{"formula": "Bi monomer at an A step (square microfacet) on Al(111)", "xc": "transition-state theory on RPBE with r2SCAN+rVV10's prefactor", "remark": "the same calculation in r2SCAN+rVV10 missed its lab check on barriers; the prefactor is assumed, and may be tenfold off", "step-down rate per path via exchange with a step-edge atom at 25 °C [s⁻¹]": 43000, "step-down rate per path via exchange with a step-edge atom at 100 °C [s⁻¹]": 1.4e+06, "step-down rate per path via exchange with a step-edge atom at 250 °C [s⁻¹]": 7.3e+07, "step-down rate per path via exchange with a step-edge atom at 400 °C [s⁻¹]": 6.6e+08}
{"formula": "In monomer at an A step (square microfacet) on Pt(111)", "xc": "transition-state theory on PBEsol", "remark": "the same calculation in r2SCAN+rVV10 missed its lab check on barriers; the prefactor is assumed, and may be tenfold off", "step-down rate per path via exchange with a step-edge atom at 25 °C [s⁻¹]": 5.3, "step-down rate per path via exchange with a step-edge atom at 100 °C [s⁻¹]": 1000, "step-down rate per path via exchange with a step-edge atom at 250 °C [s⁻¹]": 420000, "step-down rate per path via exchange with a step-edge atom at 400 °C [s⁻¹]": 1.2e+07}